formula	space group	functional	linear dichroism of the C K edge [Mb]	depth of the C K edge's first peak under the conduction band by the Bethe-Salpeter equation [eV]
Ga3SiCN3	Pm	BSE on r²SCAN	2.80	-2.5